interstitial H in amorphous In-Sn oxide (In:Sn = 1:1) (mean over 7 sites with 1 In + 1 Sn around the site) was studied in HSE06 (remark: a learned potential made the glass; probably too shallow; leaves out levels buried in the valence band), where its filled Kohn-Sham defect level of H relative to the conduction band minimum (CBM) in the -1 charge state equals -1.66 eV.
Within HISS, a-In-Hf-O (In:Hf = 5:1) containing an H_i defect (mean of the values at the individual sites) (remark: a learned potential made the glass; leaves out levels buried in the valence band, so may be too shallow) is found to have a filled Kohn-Sham defect level of H relative to the conduction band minimum (CBM) in the -1 charge state of -2.82 eV.